Task: estimate the MACE-MPA-0 (machine-learned potential) result for MnPt2Ni5 (space group No. 65).
Answer: bulk modulus K 199 GPa

Task: estimate the r2SCAN meta-GGA result for In5AlP4Sb2 (space group No. 156) (on the lattice of In5AlAs4Sb2).
Answer: bulk modulus K 43 GPa

Q: What does SevenNet-0 (machine-learned potential) give for TlRuCrO6 (space group No. 149)?
A: The bulk modulus K is 80 GPa.

Q: What does r2SCAN meta-GGA give for MgYNO (space group No. 29) (on the lattice of MgLaNO)?
A: The bulk modulus K is 52 GPa.